Simulation summary

crystal & symmetry & system & method & result \\
\hline
trigonal Ga$_{2}$PAs & P3m1, #156 & - & GGA-PBE & lowest zone-center optical phonon frequency (negative if imaginary) 53.75 cm⁻¹ \\
tetragonal HfMoN$_{2}$ & P4/nmm, #129 & - & MACE-MPA-0 (machine-learned potential) & lowest zone-center optical phonon frequency (negative if imaginary) -62.98 cm⁻¹ \\
NbRu2Al & P4/mmm & - & r2SCAN meta-GGA & lowest zone-center optical phonon frequency (negative if imaginary) 160.6 cm⁻¹ \\
Al4SbP3 & P-43m & +1% uniaxial strain along [001] & AM05 & lowest zone-center optical phonon frequency (negative if imaginary) 98.01 cm⁻¹ \\
Hg2SSe & P3m1 & -3.6% biaxial strain in the (0001) plane, other dimensions held & Stillinger-Weber (force field) & lowest zone-center optical phonon frequency (negative if imaginary) 49.50 cm⁻¹ \\
TiTaMo2 & P4/mmm & - & GGA-PBEsol & lowest zone-center optical phonon frequency (negative if imaginary) 121.3 cm⁻¹ \\
trigonal SiSe$_{2}$ (silicon(IV) selenide) & P3$_{1}$21, #152 & - & DFT-LDA & lowest zone-center optical phonon frequency (negative if imaginary) 33.66 cm⁻¹ \\
rhombohedral InB$_{2}$N$_{3}$ & R-3c, #167 & - & rev-vdW-DF2 & lowest zone-center optical phonon frequency (negative if imaginary) -30.58 cm⁻¹ \\
trigonal PbZnSeTe & P3m1, #156 & - & GGA-PBE & lowest zone-center optical phonon frequency (negative if imaginary) 45.28 cm⁻¹ \\
orthorhombic InGa$_{2}$As$_{2}$Sb & Imm2, #44 & +2% equibiaxial strain in (001) & GGA-PBEsol & lowest zone-center optical phonon frequency (negative if imaginary) 46.51 cm⁻¹ \\
MgCl$_{2}$ (anhydrous magnesium chloride) & - & ultrathin sheet, using the MgBr$_{2}$ cell parameters & GGA-PBEsol & lowest zone-center optical phonon frequency (negative if imaginary) 147.2 cm⁻¹ \\
tetragonal LaLuAl$_{2}$O$_{6}$ & I-42m, #121 & - & GGA-PBEsol & lowest zone-center optical phonon frequency (negative if imaginary) -154.1 cm⁻¹; mean electronic dielectric constant ε$_{∞}$ 4.433; directionally averaged long-wavelength refractive index 2.105; Δn (n$_{e}$ − n$_{o}$) 0.073 \\
orthorhombic AgCuSe (silver copper selenide) & Cmcm, #63 & - & PBEsol+U & lowest zone-center optical phonon frequency (negative if imaginary) 17.27 cm⁻¹ \\
CoPt7Si8 & Pm & - & PET-OMat-S (machine-learned potential) & lowest zone-center optical phonon frequency (negative if imaginary) 10.64 cm⁻¹ \\
CdHg4ZnTe6 & Cm & - & PET-OMat-S (machine-learned potential) & lowest zone-center optical phonon frequency (negative if imaginary) 22.46 cm⁻¹ \\
cubic strontium zirconium oxide & Pm-3m, #221 & - & MACE-MPA-0+D3(BJ) (machine-learned potential) & lowest zone-center optical phonon frequency (negative if imaginary) -77.78 cm⁻¹ \\
TiVO4 & Pc & - & MACE-MPA-0 (machine-learned potential) & lowest zone-center optical phonon frequency (negative if imaginary) 61.63 cm⁻¹ \\
TiRuIrAl & P4mm & at 6 GPa & GGA-PBEsol & lowest zone-center optical phonon frequency (negative if imaginary) 150.7 cm⁻¹ \\
orthorhombic TiSiO$_{4}$ (titanium orthosilicate) & Cmmm, #65 & -0.8% equibiaxial strain in (010) & GGA-PBE & lowest zone-center optical phonon frequency (negative if imaginary) 105.3 cm⁻¹ \\
WP2 & P63/mmc & - & PET-OMAD-S (machine-learned potential) & lowest zone-center optical phonon frequency (negative if imaginary) 71.63 cm⁻¹ \\
wurtzite SiGe & - & - & PET-MAD-S 1.6 (machine-learned potential) & lowest zone-center optical phonon frequency (negative if imaginary) 81.46 cm⁻¹ \\
Sb$_{2}$Te$_{3}$ (antimony tritelluride) & - & ultrathin sheet & PET-OMat-S (machine-learned potential) & lowest zone-center optical phonon frequency (negative if imaginary) 44.43 cm⁻¹ \\
orthorhombic BiSbTe$_{3}$ & Pmc2$_{1}$, #26 & - & PET-OMAD-S+D3(BJ) (machine-learned potential) & lowest zone-center optical phonon frequency (negative if imaginary) 22.10 cm⁻¹ \\
tetragonal CdHg$_{4}$S$_{5}$ & I-4m2, #119 & - & GGA-PBE & lowest zone-center optical phonon frequency (negative if imaginary) 23.95 cm⁻¹ \\